{"compound": "C4O2N10", "space_group": "P21/c", "method": "r²SCAN+rVV10", "density [g/cm³]": 1.83, "energy above competing phases [meV/atom]": 588, "cohesive energy [eV/atom]": 4.98}